Calculated properties

## hydroxylated monoclinic HfO2(-111) surface (2.3 terminal OH/nm², 2.3 bridging OH/nm²), adsorbed product of the step O-H* + Ga(NMe2)3 → O-Ga(NMe2)2* + HNMe2, adsorbed at a surface density of 0.76 × 10¹⁴ per cm²
r2SCAN on r2SCAN+rVV10 geometries results
remark: the product may have lower forms
shift of the vacuum level by the adsorbate (relative to the adsorbate-free surface): -0.61 eV

## hydroxylated MgO(111) substrate with 13.1 × 10¹⁴ bridging OH groups/cm², reacted CF2 (split into CHFO (with OH from the slab, with no bond to the surface) and F (on Mg)), adsorbed at a surface density of 1.09 × 10¹⁴ per cm²
r2SCAN on r2SCAN+rVV10 geometries results
remark: other products may be lower
shift of the vacuum level by the adsorbate (relative to the adsorbate-free surface): 1.44 eV

## bare (0001)-oriented β-Si3N4 surface, reacted SiHCl3 (split into Cl2HSi (on N and Si) and Cl (on Si)), adsorbed at a surface density of 0.67 × 10¹⁴ per cm²
r2SCAN on r2SCAN+rVV10 geometries results
remark: the surface is metastable, as it has a lower form; other products may be lower
shift of the vacuum level by the adsorbate (relative to the adsorbate-free surface): -0.26 eV

## 2×1-reconstructed Si(100) slab with both atoms of every dimer singly H-terminated, intact adsorbed MoOCl4, adsorbed at a surface density of 0.85 × 10¹⁴ per cm²
r2SCAN on r2SCAN+rVV10 geometries results
remark: partly dissociated, with a bond stretched by over 18%; at best metastable, as a reacted form is lower; a bond of the surface opens
shift of the vacuum level by the adsorbate (relative to the adsorbate-free surface): 1.04 eV

## GaN (10-10) face with all top gallium sites singly occupied by NH2 and all top nitrogen sites singly occupied by hydrogen, adsorbed product of the step N-H* + Hf(NMe2)4 → N-Hf(NMe2)3* + HNMe2, adsorbed at a surface density of 1.01 × 10¹⁴ per cm²
r2SCAN on r2SCAN+rVV10 geometries results
remark: the product may have lower forms
shift of the vacuum level by the adsorbate (relative to the adsorbate-free surface): 0.54 eV

## hydroxylated (-111) surface of monoclinic ZrO2 with 4.5 bridging OH groups per nm², reacted HfCp2Cl2 (split into C10H10ClHf (on O) and Cl (on Zr)), adsorbed at a surface density of 0.75 × 10¹⁴ per cm²
r2SCAN on r2SCAN+rVV10 geometries results
remark: other products may be lower
shift of the vacuum level by the adsorbate (relative to the adsorbate-free surface): -0.56 eV

## clean Ge(100)-p(2×2) with buckled dimers, intact adsorbed acetone, adsorbed at a surface density of 0.78 × 10¹⁴ per cm²
r2SCAN on r2SCAN+rVV10 geometries results
shift of the vacuum level by the adsorbate (relative to the adsorbate-free surface): -0.12 eV

## Si0.5Ge0.5(100)-(2×1):Cl with one Cl per dimer atom, intact adsorbed NH3, adsorbed at a surface density of 0.82 × 10¹⁴ per cm²
r2SCAN on r2SCAN+rVV10 geometries results
remark: one random arrangement of the alloy
shift of the vacuum level by the adsorbate (relative to the adsorbate-free surface): -0.34 eV